DFT results

Gd2WO6 [No. 19] / r2SCAN / mass density 8.15 g cm⁻³ / energy above the convex hull of competing phases 8 meV atom⁻¹ / cohesive energy 6.91 eV atom⁻¹
inverse Heusler Sc2FeSi / r2SCAN+rVV10 / mass density 4.73 g cm⁻³ / energy above the convex hull of competing phases 413 meV atom⁻¹ / cohesive energy 4.73 eV atom⁻¹
thallium metaniobate (TlNbO3) [No. 38] / r2SCAN / mass density 8.19 g cm⁻³ / energy above the convex hull of competing phases 61 meV atom⁻¹ / cohesive energy 5.65 eV atom⁻¹
W2MoSe3S3 [No. 36] / r2SCAN+rVV10 / mass density 7.62 g cm⁻³ / energy above the convex hull of competing phases 16 meV atom⁻¹ / cohesive energy 5.26 eV atom⁻¹